{"compound": "ordered Cd0.25Zn0.75O", "space_group": "No. 160", "system": "-0.8% biaxial strain parallel to (11-20)", "method": "DFT (PBEsol)", "remark": "without LO-TO splitting", "highest optical phonon frequency at Γ [cm⁻¹]": 571}